Computed values

C6H8BrN (Pnma); r2SCAN+rVV10; a-axis hole effective mass 24 m_e; b-axis hole effective mass 34 m_e
La2PdSe3 (Pnma); r2SCAN+rVV10; b-axis hole effective mass 0.81 m_e; a-axis hole effective mass 2.1 m_e; hole effective mass along [001] 3.0 m_e